DFT results

compound	space group	system	functional	specific surface energy [J/m^2]
TaScB4 (041)	#55	-	DFT (r2SCAN)	2.29
ZrCaO3 (01-12)	#148	-	DFT (r2SCAN)	1.18
AgIr3O8	Immm	(310) surface	DFT (r2SCAN)	1.19
PbSn2O6	Pbcn	(211) surface	DFT (r2SCAN)	1.40